DFT results

PBEsol on r2SCAN geometries run on RuTi in Pm-3m, Sn impurity, element-rich limits at μi = μi(pure element) or where a vacancy formation energy reaches zero, other compounds neglected (remark: the same calculation in r2SCAN missed its lab check; this route is in doubt) finished: Ru-rich equilibrium activation enthalpy of diffusion via V_Ru, with its most stable site as the zero of energy = 9.21 eV, Ru-rich equilibrium activation enthalpy of diffusion via V_Ti, with its most stable site as the zero of energy = 4.78 eV, Ti-rich equilibrium activation enthalpy of diffusion via V_Ru, with its most stable site as the zero of energy = 5.23 eV, Ti-rich equilibrium activation enthalpy of diffusion via V_Ti, with its most stable site as the zero of energy = 6.84 eV
RPBE on r2SCAN geometries run on RuSi in Pm-3m, Sb impurity, element-rich limits at μi = μi(pure element) or where a vacancy formation energy reaches zero, other compounds neglected (remark: the same calculation in r2SCAN missed its lab check; may not be converged with the cell's size; this route is in doubt) finished: Ru-rich equilibrium activation enthalpy of diffusion via V_Ru, with its most stable site as the zero of energy = 6.71 eV, Si-rich equilibrium activation enthalpy of diffusion via V_Ru, with its most stable site as the zero of energy = 5.29 eV